First-principles data

Q: What does transition-state theory on RPBE with r²SCAN+rVV10's prefactor give for a lone Rh adatom at a square-microfaceted A step on Cu(111) (remark: the same calculation in r2SCAN+rVV10 missed its lab check on barriers; the adatom is metastable, as it's lower once it enters or rearranges the surface)?
A: The rate per path of hopping along the step's foot (25 °C) is 49000 s⁻¹, the rate per path of hopping along the step's foot (100 °C) is 1.8e+06 s⁻¹, the rate per path of hopping along the step's foot (250 °C) is 1.2e+08 s⁻¹ and the rate per path of hopping along the step's foot (400 °C) is 1.2e+09 s⁻¹.

Task: estimate the transition-state theory on PBEsol result for a stepped Rh(100) surface with a single Mo adatom at a close-packed step (remark: the same calculation in r2SCAN+rVV10 missed its lab check on barriers).
Answer: rate per path of hopping along the step's foot (25 °C) 6.5e-05 s⁻¹, rate per path of hopping along the step's foot (100 °C) 0.16 s⁻¹, rate per path of hopping along the step's foot (250 °C) 1200 s⁻¹ and rate per path of hopping along the step's foot (400 °C) 170000 s⁻¹